Ca4Al2Si2O11 [C2] by DD-RSH-CAM -> calculated excess of the least direct gap over the band gap by DD-RSH-CAM 0.00 eV
kesterite-type Ag2ZnGeS4 by DD-RSH-CAM with spin-orbit coupling -> calculated excess of the least direct gap over the band gap by DD-RSH-CAM 0.00 eV
ordered Sn0.75Ge0.25O2 [P3221] by DD-RSH-CAM with spin-orbit coupling -> calculated excess of the least direct gap over the band gap by DD-RSH-CAM 0.00 eV
Y2ZrO5 [Pnma] by DD-RSH-CAM with spin-orbit coupling -> calculated excess of the least direct gap over the band gap by DD-RSH-CAM 0.00 eV